orthorhombic intermetallic Ir2NiCu2Al5(010) in Amm2, film thickness 4.2 Å by HISS → electronic density of states near the Fermi level (within about 0.2 eV) 0.327 states/eV per atom
tetragonal intermetallic Sc5Ru4In(101) in P4/mmm, film thickness 9.4 Å by N12 → WF 3.4 eV
D019 Ir3W in P6_3/mmc, Ti_Ir defect, 1 of 18 replaced by PET-OMat-S (machine-learned potential) → substitutional energy -0.6 eV
orthorhombic intermetallic Ti2Pd3 in Cmcm by vdW-DF3-opt1 (remark: doubtful: it includes the strain energy of another functional's geometry) → ΔHf -0.6 eV/atom
Lu4Zr3O12 in P-1, neutral O vacancy (site 6 of 6), 38-atom cell, from the pure elements by HSE → formation energy E_f 6.6 eV
tetragonal palladium silicide in P4/nmm, Vac_Pd^{0} defect (9-fold site), 24 atoms/cell by TASK → electronic density of states near the Fermi level (within about 0.4 eV) 0.189 states/eV per atom
bismuth indium telluride (BiIn3Te6), Te_In^{0} defect (6-fold site) in a sheet, 40 atoms/cell by HSE → calculated largest gap near EF 0.368 eV, calculated E_LUMO − E_HOMO 0.000 eV
tetragonal intermetallic Ir2PdZn4 in I4/mmm, Ag_Pd defect, 1 of 4 replaced by r²SCAN → electronic density of states near the Fermi level (within about 0.4 eV) 0.254 states/eV per atom